DFT results

According to GGA-PBEsol, ordered MgSiP0.5As1.5 (space group C2, no. 5) has an elastic Debye temperature of 343.3 K.
According to SevenNet-l3i5 (machine-learned potential), ordered Mg0.2Zn0.8S0.8Te0.2 (space group P1, no. 1) has a shear modulus (Hill average) of 22.94 GPa, a Young's modulus (Hill average) of 61.03 GPa, a highest zone-centre vibration of the computed cell of 335.4 cm⁻¹, an energy of mixing from Zn5S4Te and Mg5S4Te in the I-4 structure of 6.061 meV/atom, a Poisson's ratio (Hill average) of 0.330 and a longitudinal speed of sound in a polycrystal of 4.761 km/s.
At the LDA level, ScAgGeO4 (space group I-4, no. 82) shows a calculated band gap of 1.81 eV.
According to GGA-PBEsol, V2RhSi2 (vanadium rhodium silicide) (space group P4/mbm, no. 127) (remark: without LO-TO splitting) has a top optical phonon of 498 cm-1.